Calculated properties

At the DFT (LDA) level, TiVS2 (P-31m) shows an average DOS within approximately ±0.4 eV of the Fermi level of 0.765 states/eV per atom.

According to HSEsol, CeZnIn (P6_3/mmc) has a calculated band gap of 0.00 eV.

According to DFT-PBEsol, Sc2PdSi2 (C2/m) has a lowest ω_opt(Γ) (< 0 if imaginary) of 102.2 cm^-1.

According to hybrid DFT (HSE06), ordered RhPdSb0.5As0.5 (P4mm) ([110] axis strained uniaxially by -2%) has an average DOS within approximately ±0.2 eV of the Fermi level of 0.120 states/eV per atom.